amorphous In-Ga-Zn oxide (In:Ga:Zn = 4:1:1), O atom (bonded to 4 In; 3.15 Å from the defect) at an O vacancy holding one H (charge -1; as H on metal; the missing O was bonded to 4 In; nearest metals In at 1.8 Å, In at 2.0 Å, In at 2.6 Å, In at 2.8 Å and In at 3.4 Å)
functional: HSE06 on r2SCAN geometries
remark: such values missed their lab check; a learned potential made the glass; it may ionize in a larger cell; metals trap two of the electrons, and in HSE06 such forms are almost never as stable as charge +1
quadrupole coupling C_Q of ¹⁷O: 2.50 MHz

trigonal SiO<sub>2</sub> (P3<sub>1</sub>21), α-quartz type, uniaxial deformation normal to (0001), no lateral cell relaxation
functional: r2SCAN meta-GGA
longitudinal modulus (at small strain): 107 GPa

amorphous HfO2 with 6.7 F per nm², reaction HfI* + F* + SiI4(g) → HfI2* + SiFI3(g) at a top Hf atom (originally bonded to 5 F and 1 O), 1.19 nm² cell
functional: RPBE//r2SCAN+rVV10
remark: not checked against measurements; a state may be metastable; one patch of a glass that a learned potential made; the surface is metastable, as it has a lower form
reaction energy of the ligand's uptake: 0.03 eV

Si(100)-(2×1), with one OH and one H on each dimer, and every OH on the same side of the row, etch step (*Si)2(*SiH)Si(OH) + HF(g) + HF(g) → (*Si)2(*SiH)SiF + HF(g) + H2O(g) (HF replacing OH, with a second HF as the proton's relay), 1.18 nm² cell
functional: RPBE//r2SCAN+rVV10
remark: not checked against measurements
co-adsorption energy of both molecules before reaction (negative if bound): -0.66 eV
reaction energy (from the separated reactants to the separated products): -0.39 eV
reaction energy (from the separated reactants to the adsorbed products, before desorption): -0.63 eV
desorption energy of both gaseous products: 0.25 eV

HCO* → CH* + O* on Co/Si-terminated CoSi(100)
functional: harmonic transition-state theory on RPBE//rev-vdW-DF2
log10 of the forward rate constant in s⁻¹ (200 °C): 3.2
log10 of the forward rate constant in s⁻¹ (300 °C): 4.9
log10 of the forward rate constant in s⁻¹ (400 °C): 6.1
log10 of the backward rate constant in s⁻¹ (300 °C, per site at unit coverages): 4.0

NH<sub>2</sub>/NH-terminated amorphous Si<sub>3</sub>N<sub>4</sub> (4.3 NH<sub>2</sub>/nm², 4.3 NH/nm²), reaction N-H* + HfCp(OMe)3 → N-Hf(C5H5)(OMe)2* + MeOH (HfCp(OMe)3 = (cyclopentadienyl)trimethoxohafnium) at a full inhibitor layer of acetic acid (bound by AcOH + NH2* → C2H3O2* + NH3; 4.3 per nm²), less one molecule per cell,, 1.16 nm² supercell
functional: r2SCAN+rVV10
remark: one patch of a glass that a learned potential made; the slab has a lower form
Bader charge of the reacting N atom at the transition state: -2.16 e
Bader charge of the reacting H atom at the transition state: 0.56 e
Bader charge of the reacting Hf atom at the transition state: 2.59 e
Bader charge of the reacting O atom at the transition state: -1.21 e

amorphous-phase InGaZnO<sub>4</sub>, Ga atom (bonded to 5 O; 3.74 Å from the defect) at an O vacancy (charge 0; the missing O was bonded to 2 In, 1 Ga and 1 Zn; nearest metals In at 2.0 Å, In at 2.1 Å, Ga at 2.4 Å, Zn at 2.4 Å and In at 3.2 Å)
functional: r2SCAN meta-GGA
remark: such values missed their lab check; a learned potential made the glass
quadrupole coupling C_Q of ⁷¹Ga: 10.7 MHz
field-gradient asymmetry η: 0.25

gas-phase reaction HfCl(NMe2)3 → Hf(NMe2)3 + Cl
functional: a collision-limit estimate on ωB97M(2)//PBE0-D3(BJ)
remark: not checked against measurements
log10 of an upper bound on the high-pressure rate constant in s⁻¹ (200 °C): -43.4
log10 of an upper bound on the high-pressure rate constant in s⁻¹ (300 °C): -32.8
log10 of an upper bound on the high-pressure rate constant in s⁻¹ (400 °C): -25.4

adsorbate-free Ru (0001) facet, Sn atom (in C6H18N3Sn; bonded to 3 N, and to Ru of the surface) of reacted Sn(NMe2)4 (split into C6H18N3Sn (on Ru) and C2H6N (on Ru)), surface coverage 0.99 nm⁻²
functional: PBEsol ΔSCF on r2SCAN+rVV10 geometries
remark: its lab check passed, but had no case like this; its calibration, in a metal, may not carry over; other products may be lower
core-level Sn 3d5/2 binding energy (from the Fermi level, calibrated to one measured line): 485.49 eV

gas-phase reaction ZrCl4(AsH3) → ZrCl4 + AsH3
functional: PBE0-D3(BJ)
remark: not checked against measurements
bond dissociation enthalpy at 298 K: 32.5 kJ/mol
reaction entropy at 298 K and 1 bar: 132 J/(mol K)

W(110) at a terrace loading of 0.9 Br/nm², etch step *WBr + *Br → WBr2(g) (the W is an adatom, and takes Br from the terrace), 1.13 nm² surface cell
functional: r2SCAN+rVV10
remark: not checked against measurements; the initial surface has a lower form; the open-shell product is less sure
reaction energy (to the separated products): 6.99 eV

bare TiN(100), reaction HfCl4 → HfCl3* + Cl* at a full inhibitor layer of aniline (bound by aniline → C6H6N* + ½ H2; 4.5 per nm²), 1.78 nm² cell, gas at 10 Pa
functional: transition-state theory on rev-vdW-DF2//r2SCAN+rVV10
remark: not checked against measurements; from a constrained structure, not a true saddle; other bonds change too; the inhibitors move aside, over an unknown barrier; with estimated vibrations
log10 of the reverse rate constant in s⁻¹ (250 °C): -7.8

Cu on Pt's site in free-standing monolayer 1T-PtSe2
functional: HSE06 hybrid DFT
remark: a hybrid suits the metal reservoir poorly; a lower bound, as the guest's own compounds aren't counted; not checked against measurements
formation energy when neutral (Pt-rich, with Cu from fcc Cu): 2.51 eV
formation energy when neutral (Se-rich, with Cu from fcc Cu): 0.96 eV

amorphous-phase In<sub>2</sub>O<sub>3</sub>, O atom (bonded to 4 In; 3.14 Å from the defect) at an O vacancy holding one H (charge +1; as H on metal; the missing O was bonded to 3 In; nearest metals In at 2.0 Å, In at 2.2 Å, In at 2.5 Å, In at 3.2 Å and In at 3.7 Å)
functional: r2SCAN meta-GGA
remark: not checked against measurements; a learned potential made the glass; without the cell's charged background, about 0.2 eV higher per unit of positive charge; with the core hole its sign may differ
initial-state O 1s binding-energy shift (relative to its element's mean in the defect-free film): 0.53 eV
initial-state O 1s binding-energy shift (relative to the same atom without the defect): 0.00 eV

fluorinated wurtzite ZnO(0001) (5.6 bridging F/nm²) after substitution of 0.9 O/nm² by 2 F each, 1.08 nm² surface cell
functional: r2SCAN+rVV10
remark: a rebuilt layer, which a real surface needn't reach; the polar slab has an unscreened field
mean Bader charge (added F bonded to 4 Zn, with at least one of those over 0.6 Å above it): -0.80 e
mean F-Zn bond length (added F bonded to 4 Zn, with at least one of those over 0.6 Å above it): 2.204 Å

formation of CHCHC* and C* from CCHCHC* on the Si-terminated (021) facet of TiSi<sub>2</sub> in the C49 structure (axis convention a < c < b)
functional: rev-vdW-DF2
remark: this method missed its lab check
activation barrier from the adsorbed reactant: 1.37 eV

InP, Ga on the P site, μ<sub>tot</sub>(q = +4) = 0 μB, μ<sub>tot</sub>(q = +3) = 1 μB, q = +3 in a metastable atomic configuration
functional: DD-r2SCAN
remark: it has rearranged away from the named sites; one charge is never the lowest (negative U); such values missed their lab check
emission width at 0 K (electron capture at charge +4): 0.09 eV

bare anatase TiO<sub>2</sub>(101) after fluorine-for-oxygen substitution (3.4 O nm⁻² replaced, F:O exchange ratio 2:1), 1.16 nm² surface cell
functional: r2SCAN+rVV10
highest occupied level of the slab (relative to vacuum): -9.06 eV
lowest unoccupied level of the slab (relative to vacuum): -6.31 eV

bare (110) face of molybdenum, reaction Mo(CO)6 → Mo(CO)6* (between the inhibitors) at a full inhibitor layer of 2,2,6,6-tetramethyl-3,5-heptanedione (enol) (bound by Hthd → C11H19O2* + ½ H2; 1.3 per nm²), surface cell area 1.54 nm², p = 10 Pa
functional: transition-state theory on rev-vdW-DF2//r2SCAN+rVV10
remark: not checked against measurements; from a constrained structure, not a true saddle; the top may be a constrained point on the way into the layer; with estimated vibrations
log10 of the rate constant of the reaction from the adsorbed state in s⁻¹ (250 °C): 11.4

monocation [Bi(H<sub>2</sub>PO<sub>4</sub>)(OH)(H<sub>2</sub>O)<sub>4</sub>]⁺ in water solution, pentagonal pyramidal, singlet, ligand bound by 1 phosphoryl O, protonated at phosphoryl O ×2; ligand, in any protonation state: phosphate
functional: ωB97M-V/SMD//B3LYP-D4 with no outer waters
intrinsic atomic orbital charge on Bi: 1.81 e
intrinsic atomic orbital charge on the H2PO4 ligand: -0.82 e
intrinsic atomic orbital charge on the hydroxide ligand: -0.46 e
mean intrinsic atomic orbital charge per water ligand: 0.12 e
intrinsic atomic orbital charge on the most positive H: 0.437 e

sinoite (Si<sub>2</sub>N<sub>2</sub>O), defect pair of H in an interstitial position and B on the Si site, charge +1, spin 1/2, about C1 symmetry, nucleus: B with 1 O at 1.43 Å and 3 N at 1.52 to 1.70 Å, part of the defect, 1.64 Å from the atom with the most spin
functional: HSE06 hybrid DFT
remark: in a test radical the isotropic part was over 25% off the all-electron value
isotropic ¹¹B hyperfine coupling a: -16.1 MHz
axial ¹¹B hyperfine coupling b (A∥ = a + 2b): 1.91 MHz

surface reaction Ta(NH<sub>3</sub>)Br<sub>2</sub>(ads) → Ta(HBr)(NH<sub>2</sub>)Br(ads) on N-terminated ε-TaN(10-11)
functional: harmonic transition-state theory on RPBE//rev-vdW-DF2
remark: a lower path, on which other bonds change too, may exist; the barrier may be too low, as DFT didn't follow the whole path
log10 of the forward rate constant in s⁻¹ (200 °C): -6.6
log10 of the forward rate constant in s⁻¹ (300 °C): -3.3
log10 of the forward rate constant in s⁻¹ (400 °C): -1.0
log10 of the backward rate constant in s⁻¹ (300 °C): 6.6

Ga dangling bond with two As and one O back-bond near the Al<sub>2</sub>O<sub>3</sub>/cation-terminated In<sub>0.5</sub>Ga<sub>0.5</sub>As(001) interface, depth 0.3 Å in In<sub>0.5</sub>Ga<sub>0.5</sub>As from interface 2, between its lower cation-terminated (001) face and Al<sub>2</sub>O<sub>3</sub>
functional: HSE06 hybrid DFT
remark: one site in one model; its depth differs with its charge
net spin moment (charge state -1): 0.00 μB
length of the Ga atom's shortest bond, to O (charge state -1): 1.917 Å
intrinsic atomic orbital (IAO) charge of the Ga atom (charge state -1): 0.44 e

gaseous Se(OH)(OMe), name: hydroxo(methoxo)selenium
functional: PBE0-D3(BJ)//ωB97X-D3(BJ)
remark: not checked against measurements
vertical ionization energy: 8.82 eV
adiabatic ionization energy: 8.36 eV
adiabatic electron affinity: 0.80 eV
anion vertical detachment energy: 2.61 eV

silylation channel of the gas-phase MoCl<sub>4</sub> + SiH<sub>2</sub>Cl<sub>2</sub> reaction leading to Mo(SiHCl<sub>2</sub>)Cl<sub>3</sub> + HCl
functional: transition-state theory with Eckart tunneling on r2SCAN-D4//ωB97X-D3(BJ) (ωB97X-V for some structures)
remark: not checked against measurements
log10 of the rate constant in cm³ molecule⁻¹ s⁻¹ (100 °C, high-pressure limit): -31.7
log10 of the rate constant in cm³ molecule⁻¹ s⁻¹ (200 °C, high-pressure limit): -28.0
log10 of the rate constant in cm³ molecule⁻¹ s⁻¹ (300 °C, high-pressure limit): -25.5
log10 of the rate constant in cm³ molecule⁻¹ s⁻¹ (400 °C, high-pressure limit): -23.7

the reaction CH3CH2OH* → CH2CH2OH* + H* on Rh(111) precovered with 9.9 CO per nm², 1.01 nm² cell
functional: harmonic transition-state theory on rev-vdW-DF2
remark: this method missed its lab check on clean surfaces' barriers
log10 of the forward rate constant in s⁻¹ (200 °C): 3.9
log10 of the forward rate constant in s⁻¹ (300 °C): 5.3
log10 of the forward rate constant in s⁻¹ (400 °C): 6.4
log10 of the backward rate constant in s⁻¹ (300 °C, per site at unit coverages): 10.1

amorphous multicomponent oxide with In, Ga and Zn cations in a mole ratio of 1:3:6, O atom (bonded to 4 Zn; 3.01 Å from the defect) at an O vacancy holding one H (charge -1; as H on metal; the missing O was bonded to 1 In, 1 Ga and 2 Zn; nearest metals Ga at 1.9 Å, Zn at 2.0 Å, Zn at 2.3 Å, In at 2.9 Å and Zn at 3.5 Å)
functional: r2SCAN meta-GGA
remark: not checked against measurements; a learned potential made the glass; it may ionize in a larger cell; metals trap two of the electrons, and in HSE06 such forms are almost never as stable as charge +1; without the cell's charged background, about 0.2 eV higher per unit of positive charge; with the core hole its sign may differ
initial-state O 1s binding-energy shift (relative to its element's mean in the defect-free film): 0.46 eV
initial-state O 1s binding-energy shift (relative to the same atom without the defect): 0.29 eV

binding of F⁻ to [CeF2(H2O)6]⁺ in water to give [CeF3(H2O)3] and 3 H2O
functional: LC-ωPBE-D3(BJ)/SMD//B3LYP-D4 with no outer waters
remark: the same calculation in ωB97M-V/SMD missed its lab check; the method's mean absolute error on like measurements is 8.8 log units
log10 of the binding constant at 25 °C: 14.9

an adatom of W on free-standing monolayer h-BN
functional: r2SCAN+rVV10
remark: such values missed their lab check
transition level above valence band (+1/0): 1.20 eV
transition level relative to the vacuum level (+1/0): -4.85 eV
transition level above valence band (0/-1): 4.53 eV
transition level relative to the vacuum level (0/-1): -1.51 eV

Y/Nb co-doped tetragonal HfO<sub>2</sub> (P42/nmc) with 6.25% Y and 6.25% Nb on the cation sites, Hf<sub>28</sub>Y<sub>2</sub>Nb<sub>2</sub>O<sub>64</sub> SQS supercell, one configuration, matched to the polar phase's (001) plane at -2% biaxial strain, own lowest-energy orientation
functional: r2SCAN+rVV10
remark: not checked against measurements; the tetragonal cell is distorted, and is tetragonal only on average
mean optical permittivity: 4.75

indium gallium oxide (amorphous, 1 In per 2 Ga), O atom (bonded to 2 In and 2 Ga; 3.59 Å from the defect) at an O vacancy (charge +2; the missing O was bonded to 1 In and 2 Ga; nearest metals Ga at 2.1 Å, In at 2.1 Å, Ga at 2.2 Å, Ga at 2.6 Å and Ga at 3.4 Å)
functional: r2SCAN meta-GGA
remark: not checked against measurements; a learned potential made the glass; includes a lasting rearrangement of the glass; without the cell's charged background, about 0.2 eV higher per unit of positive charge; with the core hole its sign may differ
initial-state O 1s binding-energy shift (relative to its element's mean in the defect-free film): 0.42 eV
initial-state O 1s binding-energy shift (relative to the same atom without the defect): 0.20 eV

the reaction SiHI2* → SiHI* + I* on Cu(111)
functional: harmonic transition-state theory on rev-vdW-DF2
remark: this method missed its lab check on barriers; no saddle, as the path falls straight to the products; a reactant or product has no intact minimum
log10 of the backward rate constant in s⁻¹ (300 °C, per site at unit coverages): 11.4